1. zinc blende AsGa, As-site H, charge -2, H relaxed off the site, like an interstitial beside a vacancy: DFT-PBEsol (remark: from a small supercell, whose images affect the defect strongly; rough, as it relaxed to another structure than r2SCAN's; that move may be an artifact of one k-point; rough, as its distortion may be an artifact of one k-point) shortest H–Ga distance among the neighbors of H and of its initial site 1.62 angstrom, H–Ga distance for the 2nd nearest Ga atom among the neighbors of H and of its initial site 2.15 angstrom, H–Ga distance for the 3rd nearest Ga atom among the neighbors of H and of its initial site 2.66 angstrom, H–Ga distance (4th nearest Ga among the neighbors of H and of its original site) 2.81 angstrom, shortest H–As distance among the neighbors of H and of its initial site 3.17 angstrom
2. wurtzite GaN [No. 186], N-site H, neutral, H relaxed off the site, like an interstitial beside a vacancy: DFT-PBEsol (remark: from a small supercell, whose images affect the defect strongly) H–Ga distance for the 3rd nearest Ga atom among the neighbors of H and of its initial site 2.68 angstrom, H–Ga stretching force constant for the 3rd nearest Ga among the neighbors of H and of its initial site 0.5 eV/Å², H–Ga distance (4th nearest Ga among the neighbors of H and of its original site) 2.75 angstrom, radial force constant for the 4th shortest H–Ga contact (counting Ga atoms neighbouring H or its unrelaxed site) 0.5 eV/Å²